Calculated properties

compound & system & method & remark & result \\
\hline
bare, unpassivated (10$\bar{1}$0) GaN & N atom (in C6H18HfN3; bonded to 2 C and Hf, and to Ga of the surface; one of 2 alike) of the adsorbed product of the step Hf(NMe2)4 → Hf(NMe2)3* + NMe2*, surface coverage 1.01 nm⁻² & PBEsol ΔSCF on r2SCAN+rVV10 geometries & its lab check passed, but had no case like this; the product may have lower forms & BE(N 1s) relative to E$_{vac}$ of the surface prior to adsorption (single-line experimental calibration) 404.13 eV; N 1s binding energy shift relative to the substrate peak 2.05 eV \\
β-Si3N4(0001) with 6.0 NH2 and 6.0 NH per nm² & surface N atom (bonded to 2 H, and to Si of the adsorbate; accepting an H bond from N, donating an H bond to N; 0.9 Å above the adsorbate-free surface's top heavy atom) beside reacted SiCl2 (turned into Cl2H2NSi (with NH2 from the slab, on Si)), coverage 0.67 per nm² & HSE06 ΔSCF on r2SCAN+rVV10 geometries & its lab check passed, but had no case like this; other products may be lower & BE(N 1s) relative to E$_{vac}$ of the surface prior to adsorption (single-line experimental calibration) 402.58 eV; N 1s binding energy shift relative to the substrate peak 2.15 eV \\
nitrided SiO2 on Si(001) & N atom (bonded to 3 Si at 1.72 to 1.80 Å; 3.5 Å from the defect's centre; 0.4 Å into the amorphous SiO2 from the interface) at a Si dangling bond (backed by three Si) (charge 0; spin moment 1 μB; 1.4 Å into the Si from the interface) in a stack & HSE06 ΔSCF & atoms' shifts narrowly missed their lab check; one small model of the interface; the mean of any spin-split line & E$_{VBM}$(Si) − E$_{CL}$(N 1s), calibrated to one experimental line 397.42 eV \\
hydroxylated monoclinic HfO$_{2}$($\bar{1}$11) surface (2.3 terminal OH/nm², 2.3 bridging OH/nm²) & N atom (bonded to H and 2 C) of intact adsorbed imidazole, surface coverage 0.76 nm⁻² & r2SCAN ΔSCF on r2SCAN+rVV10 geometries & its lab check passed, but had no case like this & BE(N 1s) relative to E$_{vac}$ of the surface prior to adsorption (single-line experimental calibration) 407.09 eV \\
bare Co(0001) & N atom (bonded to 2 H and C, and to Co of the surface) of intact adsorbed aniline, coverage 1.19 per nm² & PBEsol ΔSCF on r2SCAN+rVV10 geometries & its lab check passed, but had no case like this & binding energy of the N 1s photoemission line (zero at the Fermi level, calibrated using one measured line) 400.38 eV \\
pristine Cu(111) & N atom (in NO; bonded to O, and to 3 Cu of the surface) of reacted FNO (split into F (on Cu) and NO (on Cu)), surface coverage 1.14 nm⁻² & PBEsol ΔSCF on r2SCAN+rVV10 geometries & its lab check passed, but had no case like this; other products may be lower & binding energy of the N 1s photoemission line (zero at the Fermi level, calibrated using one measured line) 399.60 eV \\
amorphous SiO$_{2}$ with 4.1 Si-CH$_{3}$ groups/nm² & N atom (in a molecule with no bond to the surface; bonded to H, C and N; donating an H bond to O) of intact adsorbed 1,2,4-triazole, surface coverage 0.69 nm⁻² & r2SCAN ΔSCF on r2SCAN+rVV10 geometries & its lab check passed, but had no case like this; one small patch, and a learned potential made the glass & BE(N 1s) relative to E$_{vac}$ of the surface prior to adsorption (single-line experimental calibration) 405.75 eV \\
bare, unpassivated (10$\bar{1}$0) AlN & surface N atom (bonded to H and 3 Al; level with the adsorbate-free surface's top heavy atom) beside reacted HF (split into F (on Al) and H (on N)), surface coverage 1.08 nm⁻² & r2SCAN ΔSCF on r2SCAN+rVV10 geometries & its lab check passed, but had no case like this; other products may be lower & BE(N 1s) relative to E$_{vac}$ of the surface prior to adsorption (single-line experimental calibration) 402.30 eV; N 1s binding energy shift relative to the substrate peak 1.19 eV; initial-state contribution to the N 1s core-level shift relative to the substrate peak 0.36 eV; core-hole screening contribution to the N 1s BE shift relative to the substrate signal 0.83 eV \\